Relaxed structures from a DFT study of the etch step (*O)SiF3 + Cl2(g) → *OCl + SiClF3(g) (Cl2 breaking the last Si-O back bond; once the site has reacted with 2 HF) on α-cristobalite SiO2(101) with 4.9 NH2 per nm²

They can include metastable forms, forms that only their symmetry keeps from distorting, and reference structures, such as a clean host or a free molecule. Many lattices were held, and may come from another functional. Learned potentials proposed many of the starting structures, and made any amorphous part.

A slab (2 Cl, 3 F, 24 H, 7 N, 56 O and 32 Si atoms), relaxed in r2SCAN+rVV10 with the first 40 atoms held:
124
Lattice="12.8567 0 0 -2.0524 12.6918 0 0 0 25" pbc="T T F"
H 7.08 2.814 6
H 3.353 5.987 6
H -0.375 9.16 6
H 8.755 12.333 6
H 1.73 0.184 6.474
H 10.859 3.357 6.474
H 7.132 6.53 6.474
H 3.405 9.703 6.474
O 5.86 1.102 7.332
O 2.133 4.275 7.332
O 11.262 7.448 7.332
O 7.535 10.621 7.332
Si 6.589 2.542 7.355
Si 2.862 5.715 7.355
Si -0.866 8.888 7.355
Si 8.264 12.061 7.355
Si 2.254 0.295 7.843
O 9.267 0.518 7.774
Si 11.383 3.467 7.843
O 5.539 3.691 7.774
Si 7.656 6.64 7.843
O 1.812 6.864 7.774
Si 3.929 9.813 7.843
O 10.941 10.037 7.774
O 0 2.816 7.898
O 9.129 5.989 7.898
O 5.402 9.162 7.898
O 1.675 12.335 7.898
Si 5.232 0.017 8.345
O 2.383 1.84 8.29
Si 1.505 3.19 8.345
O 11.512 5.013 8.29
Si 10.634 6.363 8.345
O 7.785 8.186 8.29
Si 6.907 9.536 8.345
O 4.058 11.358 8.29
O 7.806 2.577 8.414
O 4.078 5.75 8.414
O 0.351 8.923 8.414
O 9.481 12.096 8.414
Si 9.104 1.721 8.843
Si 5.374 4.893 8.85
Si 1.651 8.065 8.85
Si 10.782 11.24 8.846
O 10.408 2.676 8.871
O 6.684 5.841 8.869
O 2.956 9.018 8.868
O -0.774 12.197 8.866
O 5.291 0.633 9.842
O 1.54 3.83 9.823
O 10.642 6.998 9.834
O 6.922 10.161 9.834
O 8.908 1.134 10.339
O 5.146 4.316 10.341
O 1.452 7.481 10.344
O 10.59 10.656 10.336
Si 4.554 0.354 11.248
O 1.714 11.629 11.164
O 0.212 2.157 11.345
Si 0.964 3.587 11.306
O 9.312 5.309 11.329
Si 10.077 6.735 11.32
O 5.747 8.287 11.28
Si 6.311 9.809 11.288
O 3.509 1.56 11.535
O -0.076 4.771 11.657
O 9.03 7.893 11.749
O 5.051 10.719 11.704
Si 9.55 1.302 11.805
O 7.241 3.761 11.85
Si 5.746 4.372 11.839
Si 2.046 7.636 11.842
Si -1.688 10.813 11.838
H 5.095 11.675 11.84
O 11.011 0.645 11.891
O 3.523 6.991 11.938
O -0.244 10.114 11.987
O 9.626 2.843 12.297
Si 8.726 4.194 12.344
O 2.154 9.19 12.28
Si 1.285 10.555 12.306
O -1.538 12.362 12.278
Si 12.516 1.044 12.382
O 2.174 3.629 12.378
O 5.835 5.888 12.404
O 11.287 6.768 12.387
Si 5.057 7.309 12.369
O 7.517 9.963 12.363
O 5.661 0.298 12.452
Si 3.42 2.652 12.744
O 8.566 0.482 12.819
O 4.796 3.506 12.817
Si -0.259 5.906 12.808
Si 8.829 9.128 12.785
O 10.149 10.043 12.823
O 1.061 6.848 12.861
H 3.269 12.412 13.167
N 1.602 11.312 13.804
N 8.82 4.82 13.935
N 5.251 8.03 13.913
N -0.189 1.657 13.958
H 4.965 9.003 13.976
H 1.17 12.212 14.007
H -0.411 2.637 14.116
H 8.312 5.688 14.07
N 3.155 1.881 14.238
Si 8.022 0.647 14.303
N -0.519 5.199 14.331
N 8.529 8.611 14.406
H 2.184 1.818 14.531
F 7.185 1.966 14.508
H 11.375 5.105 14.63
H 7.563 8.35 14.601
H 1.639 10.744 14.638
H 12.355 1.091 14.739
H 8.553 4.178 14.673
H 4.862 7.527 14.7
F 5.081 12.112 14.718
H 9.186 7.992 14.862
H 3.768 2.095 15.011
H 0.097 5.409 15.101
F 9.209 0.746 15.327
Cl 9.051 10.547 15.768
Cl 9.661 12.184 16.925

A slab (2 Cl, 3 F, 24 H, 7 N, 56 O and 32 Si atoms), relaxed in r2SCAN+rVV10 with the first 40 atoms held:
124
Lattice="12.8567 0 0 -2.0524 12.6918 0 0 0 25" pbc="T T F"
H 7.08 2.814 6
H 3.353 5.987 6
H -0.375 9.16 6
H 8.755 12.333 6
H 1.73 0.184 6.474
H 10.859 3.357 6.474
H 7.132 6.53 6.474
H 3.405 9.703 6.474
O 5.86 1.102 7.332
O 2.133 4.275 7.332
O 11.262 7.448 7.332
O 7.535 10.621 7.332
Si 6.589 2.542 7.355
Si 2.862 5.715 7.355
Si -0.866 8.888 7.355
Si 8.264 12.061 7.355
Si 2.254 0.295 7.843
O 9.267 0.518 7.774
Si 11.383 3.467 7.843
O 5.539 3.691 7.774
Si 7.656 6.64 7.843
O 1.812 6.864 7.774
Si 3.929 9.813 7.843
O 10.941 10.037 7.774
O 0 2.816 7.898
O 9.129 5.989 7.898
O 5.402 9.162 7.898
O 1.675 12.335 7.898
Si 5.232 0.017 8.345
O 2.383 1.84 8.29
Si 1.505 3.19 8.345
O 11.512 5.013 8.29
Si 10.634 6.363 8.345
O 7.785 8.186 8.29
Si 6.907 9.536 8.345
O 4.058 11.358 8.29
O 7.806 2.577 8.414
O 4.078 5.75 8.414
O 0.351 8.923 8.414
O 9.481 12.096 8.414
Si 9.102 1.723 8.841
Si 1.648 8.065 8.848
O 10.411 2.67 8.872
Si 5.376 4.892 8.855
O 6.684 5.841 8.867
O 2.955 9.016 8.867
Si 10.78 11.237 8.853
O -0.776 12.195 8.866
O 5.274 0.638 9.839
O 1.558 3.865 9.804
O 10.68 6.996 9.826
O 6.914 10.17 9.829
O 8.893 1.157 10.346
O 1.428 7.484 10.34
O 5.178 4.315 10.354
O 10.583 10.666 10.352
O 1.712 11.642 11.193
Si 4.555 0.367 11.256
O 0.297 2.157 11.312
Si 0.996 3.616 11.286
O 9.339 5.314 11.321
Si 10.097 6.747 11.305
O 5.722 8.299 11.254
Si 6.319 9.809 11.29
O 3.498 1.569 11.54
O -0.078 4.764 11.644
O 9.067 7.934 11.665
O 5.081 10.74 11.739
O 11.053 0.706 11.841
Si 9.58 1.333 11.786
Si 2.03 7.638 11.833
O 7.261 3.809 11.927
Si 5.761 4.396 11.863
O 3.506 6.993 11.901
Si -1.707 10.809 11.862
H 5.194 11.682 11.929
O -0.256 10.12 12.007
Si 12.557 1.07 12.345
O 9.619 2.85 12.323
O 2.211 3.69 12.348
O 2.138 9.189 12.28
Si 1.277 10.56 12.322
O -1.543 12.362 12.301
O 5.682 0.362 12.433
Si 8.76 4.235 12.381
O 5.809 5.915 12.415
O 11.298 6.772 12.387
Si 5.03 7.331 12.35
O 7.534 9.929 12.351
O 8.593 0.373 12.739
Si 3.426 2.676 12.731
O 4.811 3.512 12.835
Si -0.258 5.896 12.799
Si 8.837 9.08 12.796
O 1.061 6.839 12.861
O 10.13 10.058 12.871
H 3.364 12.492 13.18
N 1.596 11.294 13.83
N -0.151 1.717 13.916
N 8.95 4.909 13.935
N 5.189 8.079 13.883
H 4.886 9.047 13.924
H 8.777 5.907 14.046
H 1.23 12.221 14.036
H -0.352 2.707 14.05
N 3.119 1.901 14.224
Cl 9.216 0.028 14.26
N -0.506 5.151 14.312
N 8.576 8.359 14.32
H 2.122 1.754 14.385
H 11.379 5.065 14.597
H 7.599 8.276 14.584
H 12.324 1.179 14.682
F 7.232 2.448 14.655
H 8.558 4.402 14.716
H 4.821 7.579 14.682
H 1.614 10.723 14.662
H 3.533 2.315 15.048
H 0.089 5.4 15.087
H 9.142 8.656 15.1
F 6.11 0.224 15.358
Si 6.603 1.631 15.828
F 5.352 2.431 16.347
Cl 7.907 1.455 17.34

A slab (2 Cl, 3 F, 24 H, 7 N, 56 O and 32 Si atoms), relaxed in r2SCAN+rVV10 with the first 40 atoms held:
124
Lattice="12.8567 0 0 -2.0524 12.6918 0 0 0 25" pbc="T T F"
H 7.08 2.814 6
H 3.353 5.987 6
H -0.375 9.16 6
H 8.755 12.333 6
H 1.73 0.184 6.474
H 10.859 3.357 6.474
H 7.132 6.53 6.474
H 3.405 9.703 6.474
O 5.86 1.102 7.332
O 2.133 4.275 7.332
O 11.262 7.448 7.332
O 7.535 10.621 7.332
Si 6.589 2.542 7.355
Si 2.862 5.715 7.355
Si -0.866 8.888 7.355
Si 8.264 12.061 7.355
Si 2.254 0.295 7.843
O 9.267 0.518 7.774
Si 11.383 3.467 7.843
O 5.539 3.691 7.774
Si 7.656 6.64 7.843
O 1.812 6.864 7.774
Si 3.929 9.813 7.843
O 10.941 10.037 7.774
O 0 2.816 7.898
O 9.129 5.989 7.898
O 5.402 9.162 7.898
O 1.675 12.335 7.898
Si 5.232 0.017 8.345
O 2.383 1.84 8.29
Si 1.505 3.19 8.345
O 11.512 5.013 8.29
Si 10.634 6.363 8.345
O 7.785 8.186 8.29
Si 6.907 9.536 8.345
O 4.058 11.358 8.29
O 7.806 2.577 8.414
O 4.078 5.75 8.414
O 0.351 8.923 8.414
O 9.481 12.096 8.414
Si 9.1 1.719 8.848
Si 10.778 11.239 8.848
O 10.408 2.669 8.869
Si 5.377 4.89 8.855
O 6.681 5.845 8.866
Si 1.65 8.064 8.852
O 2.955 9.025 8.875
O -0.77 12.189 8.869
O 5.277 0.645 9.829
O 1.565 3.853 9.812
O 10.662 7.009 9.822
O 6.919 10.169 9.828
O 8.883 1.139 10.346
O 5.181 4.301 10.348
O 10.562 10.668 10.343
O 1.457 7.495 10.352
Si 4.664 0.43 11.303
O 0.269 2.177 11.322
Si 0.998 3.62 11.3
O 9.292 5.367 11.335
Si 10.073 6.784 11.305
O 5.699 8.334 11.28
Si 6.327 9.827 11.289
O 1.92 11.642 11.314
H 4.24 10.509 11.535
O 3.554 1.561 11.609
O -0.047 4.8 11.647
O 9.052 7.987 11.657
O 5.126 10.861 11.695
O 11.046 0.691 11.809
Si 9.573 1.334 11.787
Si -1.717 10.833 11.841
O 7.264 3.789 11.926
Si 5.771 4.396 11.855
Si 2.044 7.657 11.854
O -0.246 10.155 11.93
O 3.519 7.019 11.953
O 9.653 2.88 12.24
H 6.584 0.001 12.329
Si 12.532 1.079 12.346
O 2.165 9.231 12.259
Si 1.262 10.575 12.332
O -1.542 12.38 12.282
O 2.202 3.654 12.377
Si 8.764 4.236 12.366
O 5.847 5.926 12.368
O 11.29 6.798 12.367
Si 5.057 7.332 12.389
O 7.526 9.999 12.357
O 5.791 0.545 12.454
Si 3.445 2.689 12.785
O 4.807 3.56 12.846
Si -0.263 5.931 12.799
Si 8.831 9.122 12.805
O 8.687 0.493 12.876
O 1.043 6.897 12.87
O 10.146 10.076 12.868
N -0.21 1.714 13.919
N 8.959 4.849 13.942
N 5.281 8.034 13.922
N 1.279 11.257 13.926
H 1.484 12.255 14.018
H -0.373 2.708 14.062
H 8.747 5.831 14.104
H 5.005 9.001 14.057
N 3.179 1.927 14.285
N -0.517 5.191 14.31
N 8.564 8.399 14.319
Si 6.82 12.598 14.344
H 7.581 8.265 14.547
H 0.478 11.04 14.508
H 2.204 1.835 14.555
H 11.364 5.074 14.568
F 5.831 11.418 14.609
F 8.289 12.091 14.608
H 12.281 1.176 14.693
H 8.641 4.29 14.723
H 4.986 7.514 14.738
H 3.754 2.19 15.072
H 0.036 5.492 15.099
H 9.072 8.749 15.117
F 8.6 1.025 15.417
Cl 2.835 10.295 15.418
Cl 4.15 9.445 16.836

A slab (2 Cl, 3 F, 24 H, 7 N, 56 O and 32 Si atoms), relaxed in r2SCAN+rVV10 with the first 40 atoms held:
124
Lattice="12.8567 0 0 -2.0524 12.6918 0 0 0 25" pbc="T T F"
H 7.08 2.814 6
H 3.353 5.987 6
H -0.375 9.16 6
H 8.755 12.333 6
H 1.73 0.184 6.474
H 10.859 3.357 6.474
H 7.132 6.53 6.474
H 3.405 9.703 6.474
O 5.86 1.102 7.332
O 2.133 4.275 7.332
O 11.262 7.448 7.332
O 7.535 10.621 7.332
Si 6.589 2.542 7.355
Si 2.862 5.715 7.355
Si -0.866 8.888 7.355
Si 8.264 12.061 7.355
Si 2.254 0.295 7.843
O 9.267 0.518 7.774
Si 11.383 3.467 7.843
O 5.539 3.691 7.774
Si 7.656 6.64 7.843
O 1.812 6.864 7.774
Si 3.929 9.813 7.843
O 10.941 10.037 7.774
O 0 2.816 7.898
O 9.129 5.989 7.898
O 5.402 9.162 7.898
O 1.675 12.335 7.898
Si 5.232 0.017 8.345
O 2.383 1.84 8.29
Si 1.505 3.19 8.345
O 11.512 5.013 8.29
Si 10.634 6.363 8.345
O 7.785 8.186 8.29
Si 6.907 9.536 8.345
O 4.058 11.358 8.29
O 7.806 2.577 8.414
O 4.078 5.75 8.414
O 0.351 8.923 8.414
O 9.481 12.096 8.414
Si 9.102 1.72 8.843
Si 10.778 11.238 8.849
O 10.41 2.67 8.872
Si 5.377 4.893 8.853
O 6.684 5.841 8.866
Si 1.651 8.065 8.853
O 2.953 9.022 8.866
O -0.771 12.19 8.869
O 5.263 0.646 9.83
O 1.565 3.857 9.81
O 10.665 6.995 9.827
O 6.927 10.176 9.824
O 8.887 1.151 10.348
O 10.562 10.674 10.347
O 5.186 4.309 10.352
O 1.453 7.498 10.353
Si 4.647 0.432 11.301
O 0.293 2.153 11.31
Si 0.99 3.611 11.291
O 9.265 5.362 11.331
Si 10.07 6.772 11.306
O 5.751 8.325 11.281
Si 6.329 9.842 11.29
O 1.928 11.662 11.412
O 3.54 1.583 11.571
O -0.084 4.759 11.644
O 9.063 7.981 11.656
O 5.069 10.762 11.684
O 11.05 0.701 11.825
Si 9.582 1.342 11.787
Si -1.708 10.827 11.845
Si 5.757 4.412 11.862
O 3.529 7.022 11.932
Si 2.043 7.642 11.856
O -0.234 10.165 11.922
H 5.107 11.7 11.911
O 7.242 3.762 11.956
O 9.639 2.883 12.263
O 2.121 9.19 12.326
O 7.553 10.007 12.346
O -1.545 12.372 12.302
O 5.84 0.516 12.416
Si 12.546 1.076 12.351
O 2.194 3.669 12.372
Si 8.748 4.242 12.376
O 5.834 5.929 12.393
O 11.282 6.766 12.375
Si 5.059 7.357 12.382
Si 1.271 10.553 12.379
H 6.338 1.342 12.456
Si 3.424 2.687 12.767
O 4.812 3.525 12.838
Si -0.269 5.898 12.796
Si 8.838 9.118 12.8
O 8.665 0.498 12.852
O 1.056 6.831 12.852
O 10.163 10.061 12.874
N -0.187 1.729 13.916
N 8.929 4.876 13.943
N 5.26 8.069 13.913
H -0.357 2.725 14.049
H 4.982 9.041 14.008
N 1.252 11.216 13.984
H 8.735 5.865 14.087
H 1.39 12.225 14.075
N 3.16 1.906 14.257
N -0.518 5.164 14.312
N 8.559 8.392 14.313
Si 6.719 12.646 14.347
H 2.183 1.806 14.521
H 7.574 8.289 14.548
H 11.367 5.073 14.59
H 0.469 10.944 14.567
F 5.862 11.358 14.552
H 12.289 1.2 14.689
H 8.607 4.337 14.735
H 4.93 7.572 14.731
F 8.208 12.332 14.755
H 3.725 2.17 15.051
H 0.058 5.451 15.09
H 9.087 8.715 15.111
F 8.252 1.057 15.342
Cl 2.852 10.328 15.46
Cl 4.204 9.518 16.874
